Computed values

a Si vacancy with N in place of C beside it near the interface of SiO2 on the polar faces of 4H-SiC (3.2 Å deep in 4H-SiC, interface 1, Si-face (0001) 4H-SiC/SiO2) was studied in HISS (remark: one site in one model; the same calculation in HSE06 missed its lab check), where its thermodynamic transition level ε(-1/-2) relative to the 4H-SiC valence band maximum equals 2.58 eV and its thermodynamic transition level ε(-2/-3) relative to the 4H-SiC valence band maximum equals 3.21 eV.